Computed values

Task: estimate the r2SCAN+D3(BJ)-ATM result for Ti₃AuN in No. 221.
Answer: magnetic moment 0.21 μB/atom

Q: What does optB88-vdW give for W₃Fe₅ in No. 123?
A: The magnetic moment is 1.12 μB/atom.

Task: estimate the TPSS result for Co₄Hf₃V in No. 229.
Answer: magnetic moment 0.65 μB/atom

Q: What does r2SCAN give for NbNi in No. 123 (with the lattice vectors of VNi)?
A: The magnetic moment is 0.00 μB/atom.

Q: What does SCAN give for Cu₂MnSiSe₄ in No. 121?
A: The magnetic moment is 0.62 μB/atom.

Q: What does BLYP give for CoTiO3 in R-3?
A: The magnetic moment is 0.60 μB/atom.

Task: estimate the TASK result for TbFCl2 in C2/c.
Answer: magnetic moment 1.50 μB/atom

Q: What does PBEsol+U give for BiFeB2O6 in R-3 (on the lattice of YFeB2O6)?
A: The magnetic moment is 0.50 μB/atom.